First-principles data

Compound, Space group, Functional, Remark, Result
tetragonal Au2CdI4, P-42m, DD-RSH-CAM, -, "calculated direct gap Eg,dir 2.564 eV"
tetragonal HfTe, I41md, MS-PBEl, -, E_form -0.70 eV atom⁻¹
trigonal Mn2CoPt9, P-3m1, r2SCAN, not the ground state, elastic stiffness coefficient c13 156.8 GPa; elastic stiffness coefficient c33 372.0 GPa; elastic stiffness coefficient c44 71.45 GPa; largest local magnetic moment (spin contribution) 4.139 Bohr magnetons; VRH Poisson's ratio 0.334; aggregate compressional wave velocity VP 4.396 km/s
rhombohedral Ag5Pb, R32, PBEsol, -, mean atomic volume 18.3 Å3/atom